Relaxed structures from a DFT study of Mg on Si's site at the perfect 60° dislocation in Si (Fd-3m)

They can include metastable forms and reference structures, such as a clean host or a free molecule. Learned potentials proposed many of the starting structures, and made any amorphous part.

The defect in the dipole's cell (MgSi575, charge -2), relaxed in r2SCAN:
576
Lattice="18.2425 -18.9558 -1.0481 21.6862 18.9558 0.6063 0 0 15.3992" pbc="T T T"
Si 23.895 -0.357 -0.201
Si 26.046 0.545 -0.204
Si 17.615 -2.76 -0.062
Si 19.85 -16.196 0.01
Si 22.124 -15.383 0.022
Si 20.058 -6.706 0.047
Si 22.271 -5.894 0.046
Si 15.466 -3.603 0.007
Si 22.116 -3.529 -0.04
Si 24.328 -2.69 -0.013
Si 15.507 -15.441 0.064
Si 15.653 -13.09 0.132
Si 22.292 -13.015 0.071
Si 17.859 -12.248 0.087
Si 24.559 -12.242 0.11
Si 17.9 -9.888 0.104
Si 24.608 -9.844 0.106
Si 20.111 -9.07 0.08
Si 13.492 -6.851 0.145
Si 26.854 -6.593 0.116
Si 15.633 -5.958 0.087
Si 11.285 -3.192 0.142
Si 29.135 -3.219 0.147
Si 13.536 -9.171 0.175
Si 26.857 -9.032 0.161
Si 29.106 -5.711 0.171
Si 11.337 -9.911 0.341
Si 10.879 -0.942 0.328
Si 31.602 -2.606 0.382
Si 9.119 -6.159 0.477
Si 38.823 -0.431 0.515
Si 32.325 -0.306 0.491
Si 6.904 -6.805 0.596
Si 9.129 -3.868 0.585
Si 34.584 0.386 0.558
Si 34.972 2.725 0.725
Si 4.971 -2.741 0.755
Si 30.811 3.784 0.915
Si 33.026 6.734 0.884
Si 5.426 -0.404 0.968
Si 7.698 0.318 1.035
Si 1.157 0.421 0.973
Si 30.812 6.076 1.007
Si 8.397 2.629 1.133
Si 28.598 9.838 1.129
Si 28.694 3.004 1.314
Si 10.83 3.301 1.34
Si 10.837 5.759 1.294
Si 26.463 6.74 1.278
Si 13.082 9.076 1.313
Si 26.409 9.075 1.272
Si 24.291 13.066 1.344
Si 17.664 5.914 1.429
Si 24.286 5.953 1.39
Si 13.084 6.649 1.357
Si 19.876 6.712 1.426
Si 19.827 9.073 1.398
Si 15.337 9.867 1.373
Si 22.038 9.881 1.371
Si 22.083 12.238 1.393
Si 15.39 12.258 1.376
Si 17.659 13.019 1.414
Si 24.44 15.42 1.417
Si 15.607 2.728 1.492
Si 22.288 2.757 1.537
Si 17.815 3.549 1.509
Si 24.426 3.614 1.495
Si 17.836 15.382 1.467
Si 20.111 16.19 1.477
Si 13.96 -0.46 1.674
Si 20.544 -0.402 1.709
Si 16.097 0.389 1.66
Si 22.725 0.422 1.712
Si 27.168 -0.299 1.844
Si 18.783 -15.395 1.947
Si 18.753 -3.56 1.877
Si 25.538 -3.482 1.947
Si 14.363 -2.812 1.926
Si 20.939 -2.748 1.865
Si 29.121 0.832 1.892
Si 16.553 -16.244 1.971
Si 18.949 -13.036 2.002
Si 21.182 -12.225 1.997
Si 21.229 -9.858 2.005
Si 16.803 -9.098 2.036
Si 23.463 -9.062 2.022
Si 16.739 -6.744 2.011
Si 23.423 -6.683 1.984
Si 18.923 -5.921 1.965
Si 25.654 -5.862 2.024
Si 12.353 -3.917 2.047
Si 27.778 -2.606 2.021
Si 14.598 -12.271 2.07
Si 14.62 -9.934 2.096
Si 27.975 -9.893 2.107
Si 30.236 -6.584 2.134
Si 12.428 -6.201 2.122
Si 10.235 -9.179 2.304
Si 32.528 -5.875 2.252
Si 32.673 -3.496 2.31
Si 10.222 -6.877 2.365
Si 35.011 -2.764 2.361
Si 31.355 0.652 2.422
Si 5.857 -5.972 2.545
Si 8.11 -2.955 2.546
Si 35.578 -0.448 2.468
Si 37.823 0.374 2.471
Si 5.921 -3.639 2.644
Si 34.005 3.603 2.683
Si 10.832 -0.907 2.773
Si 31.806 2.924 2.79
Si 34.079 5.932 2.78
Si 2.196 -0.395 2.9
Si 4.473 0.418 2.937
Si 8.555 -0.668 2.954
Si 4.965 2.754 2.995
Si 29.714 6.806 2.972
Si 29.696 9.111 3.032
Si 7.301 3.483 3.06
Si 7.426 5.876 3.092
Si 27.543 6.027 3.221
Si 9.707 6.623 3.194
Si 11.959 9.93 3.215
Si 25.317 9.904 3.197
Si 25.34 12.239 3.243
Si 12.134 2.629 3.32
Si 27.657 3.704 3.3
Si 14.272 5.883 3.302
Si 16.506 6.693 3.34
Si 23.181 6.741 3.312
Si 16.472 9.071 3.307
Si 23.129 9.09 3.289
Si 18.71 9.859 3.322
Si 18.764 12.224 3.336
Si 20.999 13.032 3.328
Si 25.557 2.796 3.404
Si 14.377 3.499 3.379
Si 21.154 3.564 3.44
Si 20.998 5.922 3.354
Si 21.179 15.389 3.391
Si 23.417 16.226 3.371
Si 12.671 0.305 3.499
Si 18.974 2.752 3.457
Si 17.213 -0.42 3.623
Si 19.378 0.406 3.611
Si 23.845 -0.39 3.7
Si 25.992 0.47 3.705
Si 22.098 -3.549 3.815
Si 17.626 -2.764 3.793
Si 24.307 -2.728 3.839
Si 19.849 -16.195 3.863
Si 15.51 -15.44 3.913
Si 22.119 -15.38 3.873
Si 22.287 -13.016 3.921
Si 17.86 -12.253 3.939
Si 20.106 -9.079 3.93
Si 20.048 -6.716 3.897
Si 15.637 -5.96 3.942
Si 22.259 -5.914 3.897
Si 15.48 -3.604 3.851
Si 11.209 -3.007 3.857
Si 15.654 -13.086 3.977
Si 24.553 -12.247 3.959
Si 17.897 -9.892 3.956
Si 24.6 -9.856 3.956
Si 26.851 -9.054 4.015
Si 13.51 -6.882 4.049
Si 26.845 -6.63 3.971
Si 29.096 -5.743 4.037
Si 29.1 -3.296 3.993
Si 13.547 -9.194 4.055
Si 11.34 -9.918 4.197
Si 31.545 -2.644 4.218
Si 9.128 -6.104 4.318
Si 32.218 -0.341 4.321
Si 6.913 -6.764 4.442
Si 9.121 -3.802 4.412
Si 38.846 -0.442 4.384
Si 34.518 0.389 4.377
Si 4.999 -2.746 4.62
Si 34.974 2.724 4.577
Si 33.024 6.728 4.739
Si 1.153 0.424 4.826
Si 30.82 3.769 4.776
Si 5.529 -0.419 4.858
Si 30.807 6.068 4.86
Si 7.871 0.294 4.972
Si 8.429 2.634 4.993
Si 28.597 9.881 4.98
Si 10.841 5.763 5.148
Si 26.422 6.849 5.111
Si 26.39 9.159 5.116
Si 10.845 3.308 5.198
Si 24.286 5.949 5.227
Si 13.087 6.65 5.207
Si 13.082 9.077 5.163
Si 19.826 9.074 5.247
Si 15.339 9.859 5.226
Si 22.036 9.89 5.218
Si 15.393 12.246 5.231
Si 22.085 12.245 5.243
Si 24.301 13.055 5.197
Si 15.589 2.728 5.338
Si 28.722 2.959 5.263
Si 24.437 3.595 5.307
Si 17.658 5.911 5.278
Si 19.871 6.711 5.273
Si 17.662 13.009 5.268
Si 17.845 15.368 5.324
Si 24.459 15.414 5.276
Si 20.115 16.183 5.33
Si 22.286 2.762 5.372
Si 17.801 3.544 5.356
Si 13.825 -0.504 5.494
Si 15.99 0.378 5.49
Si 20.508 -0.411 5.564
Si 22.659 0.417 5.559
Si 18.748 -3.57 5.734
Si 20.928 -2.755 5.718
Si 27.239 -0.311 5.655
Si 16.547 -16.243 5.825
Si 18.781 -15.4 5.802
Si 23.417 -6.692 5.836
Si 18.924 -5.928 5.819
Si 12.281 -3.748 5.81
Si 25.536 -3.494 5.794
Si 14.366 -2.814 5.764
Si 18.945 -13.041 5.857
Si 14.607 -12.289 5.927
Si 21.18 -12.23 5.851
Si 21.224 -9.863 5.858
Si 16.804 -9.101 5.889
Si 23.46 -9.071 5.874
Si 16.742 -6.746 5.864
Si 12.382 -6.074 5.939
Si 25.65 -5.875 5.874
Si 27.783 -2.625 5.855
Si 14.633 -9.962 5.957
Si 27.975 -9.9 5.961
Si 30.232 -6.604 5.989
Si 10.239 -9.157 6.145
Si 32.523 -5.882 6.1
Si 32.659 -3.502 6.143
Si 10.214 -6.852 6.205
Si 35.001 -2.768 6.203
Si 35.538 -0.444 6.293
Si 37.803 0.375 6.311
Si 31.399 0.641 6.263
Si 5.873 -5.962 6.408
Si 8.171 -2.953 6.424
Si 29.107 0.872 6.372
Si 5.965 -3.628 6.514
Si 34.022 3.605 6.541
Si 31.829 2.928 6.646
Si 34.084 5.933 6.633
Si 2.185 -0.398 6.734
Si 4.439 0.428 6.749
Si 4.965 2.757 6.838
Si 29.711 6.835 6.81
Si 8.758 -0.725 6.915
Si 7.301 3.495 6.902
Si 7.424 5.881 6.939
Si 29.699 9.136 6.873
Si 27.502 6.16 7.034
Si 9.706 6.623 7.046
Si 27.583 3.878 7.076
Si 23.175 6.751 7.144
Si 23.128 9.099 7.133
Si 11.96 9.921 7.072
Si 25.319 9.911 7.074
Si 25.35 12.248 7.11
Si 12.137 2.597 7.181
Si 25.553 2.809 7.226
Si 14.374 3.489 7.235
Si 14.269 5.878 7.156
Si 20.995 5.923 7.202
Si 16.505 6.687 7.193
Si 16.472 9.065 7.16
Si 18.709 9.853 7.174
Si 18.765 12.217 7.189
Si 20.999 13.026 7.181
Si 21.178 15.382 7.242
Si 23.409 16.222 7.214
Si 18.967 2.752 7.299
Si 21.148 3.564 7.277
Si 17.184 -0.42 7.445
Si 12.737 0.278 7.427
Si 19.35 0.404 7.448
Si 23.805 -0.391 7.503
Si 25.945 0.457 7.473
Si 17.611 -2.761 7.639
Si 19.853 -16.2 7.716
Si 22.126 -15.388 7.726
Si 22.257 -5.914 7.748
Si 15.464 -3.603 7.708
Si 22.098 -3.55 7.664
Si 24.305 -2.724 7.68
Si 15.507 -15.446 7.774
Si 15.65 -13.095 7.839
Si 22.29 -13.022 7.774
Si 17.855 -12.254 7.792
Si 24.556 -12.252 7.813
Si 17.894 -9.895 7.809
Si 24.601 -9.858 7.809
Si 20.104 -9.08 7.784
Si 13.494 -6.847 7.846
Si 20.047 -6.718 7.752
Si 26.846 -6.628 7.821
Si 15.634 -5.957 7.789
Si 29.102 -3.285 7.836
Si 11.287 -3.188 7.844
Si 13.54 -9.166 7.877
Si 26.852 -9.054 7.868
Si 29.096 -5.738 7.886
Si 11.34 -9.899 8.042
Si 10.88 -0.939 8.03
Si 31.552 -2.641 8.056
Si 9.119 -6.153 8.183
Si 38.838 -0.438 8.231
Si 32.254 -0.343 8.176
Si 34.534 0.38 8.234
Si 6.904 -6.797 8.304
Si 9.129 -3.863 8.289
Si 34.971 2.714 8.435
Si 4.973 -2.743 8.458
Si 30.802 3.825 8.602
Si 33.03 6.75 8.582
Si 5.429 -0.406 8.672
Si 7.7 0.317 8.737
Si 1.168 0.415 8.681
Si 30.812 6.111 8.698
Si 29.059 0.911 8.833
Si 8.397 2.629 8.835
Si 28.594 9.848 8.841
Si 28.633 3.159 8.991
Si 10.83 3.301 9.042
Si 10.836 5.758 8.997
Si 26.425 6.81 9.006
Si 13.081 9.074 9.018
Si 26.39 9.128 8.994
Si 24.404 3.628 9.107
Si 17.663 5.914 9.13
Si 24.267 5.968 9.064
Si 13.084 6.647 9.06
Si 19.875 6.711 9.125
Si 19.827 9.072 9.099
Si 15.338 9.86 9.077
Si 22.038 9.88 9.072
Si 15.392 12.248 9.08
Si 22.084 12.237 9.095
Si 17.662 13.012 9.117
Si 24.293 13.061 9.051
Si 24.443 15.416 9.122
Si 15.604 2.728 9.193
Si 22.271 2.762 9.212
Si 17.812 3.549 9.209
Si 17.842 15.373 9.172
Si 20.117 16.185 9.18
Si 13.957 -0.461 9.379
Si 20.5 -0.408 9.409
Si 27.171 -0.266 9.415
Si 16.092 0.388 9.366
Si 22.666 0.421 9.397
Si 18.745 -3.567 9.58
Si 25.546 -3.471 9.638
Si 14.361 -2.815 9.629
Si 20.928 -2.75 9.565
Si 16.552 -16.247 9.677
Si 18.783 -15.397 9.65
Si 18.949 -13.037 9.705
Si 21.183 -12.224 9.699
Si 21.23 -9.857 9.708
Si 16.793 -9.107 9.74
Si 23.465 -9.059 9.723
Si 16.732 -6.753 9.715
Si 23.425 -6.679 9.686
Si 18.917 -5.927 9.669
Si 25.658 -5.855 9.721
Si 12.351 -3.921 9.749
Si 27.787 -2.574 9.691
Si 14.578 -12.284 9.773
Si 14.609 -9.947 9.799
Si 27.976 -9.896 9.814
Si 30.232 -6.588 9.84
Si 12.425 -6.205 9.824
Si 32.524 -5.873 9.95
Si 10.23 -9.186 10.006
Si 32.661 -3.493 9.988
Si 31.174 0.668 9.988
Si 10.22 -6.882 10.068
Si 34.999 -2.764 10.051
Si 35.534 -0.441 10.155
Si 37.796 0.374 10.163
Si 5.855 -5.971 10.253
Si 8.109 -2.955 10.25
Si 5.921 -3.639 10.35
Si 33.962 3.581 10.377
Si 10.832 -0.908 10.477
Si 31.753 2.887 10.459
Si 34.055 5.91 10.477
Si 2.203 -0.398 10.607
Si 4.478 0.419 10.642
Si 8.555 -0.669 10.657
Si 4.968 2.754 10.699
Si 29.711 6.791 10.677
Si 29.694 9.1 10.739
Si 7.303 3.483 10.763
Si 7.427 5.876 10.796
Si 27.532 6.047 10.915
Si 9.708 6.622 10.899
Si 11.959 9.929 10.924
Si 25.311 9.911 10.929
Si 12.135 2.628 11.022
Si 25.492 2.879 11.034
Si 27.618 3.723 11.01
Si 14.274 5.882 11.005
Si 16.508 6.691 11.044
Si 23.18 6.735 11.009
Si 16.474 9.069 11.011
Si 23.127 9.085 10.99
Si 18.711 9.856 11.025
Si 18.766 12.22 11.039
Si 25.337 12.244 10.962
Si 21.002 13.027 11.032
Si 14.38 3.497 11.083
Si 21.157 3.563 11.133
Si 20.996 5.92 11.056
Si 21.182 15.384 11.094
Si 23.419 16.224 11.074
Si 12.669 0.304 11.204
Si 25.956 0.579 11.242
Si 18.975 2.75 11.155
Si 17.208 -0.426 11.332
Si 23.846 -0.366 11.344
Si 19.372 0.404 11.322
Si 22.108 -3.532 11.514
Si 17.618 -2.772 11.496
Si 24.319 -2.691 11.52
Si 19.852 -16.193 11.563
Si 15.488 -15.444 11.607
Si 22.121 -15.375 11.574
Si 22.292 -13.01 11.622
Si 17.856 -12.252 11.638
Si 20.109 -9.072 11.631
Si 20.055 -6.708 11.599
Si 15.621 -5.979 11.643
Si 22.269 -5.896 11.596
Si 15.471 -3.618 11.553
Si 11.207 -3.011 11.558
Si 15.647 -13.09 11.675
Si 24.556 -12.238 11.661
Si 17.898 -9.891 11.656
Si 24.606 -9.842 11.658
Si 26.855 -9.035 11.718
Si 13.491 -6.914 11.75
Si 26.855 -6.602 11.669
Si 29.097 -5.709 11.737
Si 29.127 -3.238 11.668
Si 13.512 -9.235 11.755
Si 11.298 -9.989 11.894
Si 31.545 -2.613 11.892
Si 9.126 -6.109 12.02
Si 32.081 -0.282 11.973
Si 34.424 0.397 12.037
Si 6.912 -6.773 12.146
Si 9.12 -3.807 12.114
Si 38.83 -0.439 12.073
Si 4.997 -2.744 12.323
Si 34.944 2.718 12.27
Si 32.954 6.634 12.436
Si 1.142 0.427 12.521
Si 30.663 3.545 12.467
Si 30.724 5.905 12.55
Si 5.531 -0.417 12.562
Si 7.871 0.296 12.675
Si 8.431 2.635 12.696
Si 28.598 9.869 12.685
Si 26.441 6.806 12.841
Si 26.399 9.128 12.834
Si 28.531 2.575 12.859
Si 10.846 3.308 12.9
Si 10.843 5.763 12.85
Si 24.286 5.951 12.931
Si 13.088 6.65 12.91
Si 13.083 9.077 12.866
Si 15.338 9.865 12.927
Si 22.039 9.88 12.924
Si 22.086 12.238 12.947
Si 15.391 12.254 12.929
Si 24.297 13.059 12.908
Si 15.595 2.726 13.04
Si 24.432 3.604 13.01
Si 17.661 5.908 12.981
Si 19.875 6.707 12.979
Si 19.827 9.07 12.951
Si 17.66 13.013 12.965
Si 17.836 15.374 13.019
Si 24.458 15.416 12.982
Si 20.109 16.184 13.026
Si 22.286 2.768 13.073
Si 17.81 3.541 13.06
Si 13.826 -0.508 13.197
Si 27.306 0.271 13.167
Si 15.991 0.375 13.196
Si 20.546 -0.402 13.262
Si 22.71 0.431 13.253
Si 18.754 -3.566 13.433
Si 20.937 -2.747 13.417
Si 16.541 -16.24 13.514
Si 18.778 -15.393 13.496
Si 21.189 -12.212 13.549
Si 23.457 -6.628 13.534
Si 18.925 -5.925 13.517
Si 12.278 -3.759 13.51
Si 25.593 -3.333 13.484
Si 14.362 -2.82 13.464
Si 27.874 -2.354 13.487
Si 18.952 -13.031 13.553
Si 14.593 -12.297 13.622
Si 21.243 -9.837 13.557
Si 16.799 -9.103 13.586
Si 23.484 -9.026 13.572
Si 16.742 -6.748 13.563
Si 12.375 -6.088 13.638
Si 25.705 -5.768 13.566
Si 14.626 -9.97 13.655
Si 27.977 -9.89 13.659
Si 30.238 -6.584 13.678
Si 10.229 -9.185 13.842
Si 32.524 -5.857 13.796
Si 32.654 -3.47 13.832
Si 10.209 -6.874 13.902
Si 34.996 -2.754 13.896
Si 35.493 -0.424 13.961
Si 37.774 0.381 13.991
Si 31.357 0.629 14.002
Si 5.872 -5.963 14.106
Si 8.17 -2.954 14.123
Si 5.964 -3.629 14.213
Si 33.976 3.588 14.231
Si 34.07 5.912 14.33
Si 2.177 -0.393 14.429
Si 4.433 0.431 14.447
Si 31.782 2.881 14.35
Si 4.966 2.76 14.537
Si 29.717 6.777 14.503
Si 8.757 -0.726 14.615
Si 7.301 3.498 14.601
Si 7.426 5.886 14.638
Si 29.695 9.091 14.568
Si 27.552 5.992 14.715
Si 9.708 6.629 14.745
Si 27.636 3.658 14.758
Si 23.133 9.087 14.84
Si 11.961 9.932 14.769
Si 25.325 9.898 14.778
Si 25.352 12.239 14.812
Si 12.138 2.596 14.88
Si 14.377 3.487 14.935
Si 14.271 5.875 14.856
Si 21.002 5.919 14.908
Si 16.505 6.688 14.893
Si 23.187 6.736 14.862
Si 16.471 9.067 14.859
Si 18.708 9.855 14.874
Si 18.761 12.22 14.887
Si 20.996 13.026 14.88
Si 21.172 15.383 14.939
Si 23.402 16.229 14.913
Mg 29.247 -0.293 14.976
Si 18.981 2.751 15.005
Si 25.511 2.844 14.978
Si 21.165 3.561 14.992
Si 17.204 -0.418 15.143
Si 12.736 0.277 15.126
Si 19.378 0.405 15.15
